Computed values

At the SevenNet-0 (machine-learned potential) level, Ga3V3N8 (P-6) shows an enthalpy of formation of -0.46 eV/atom.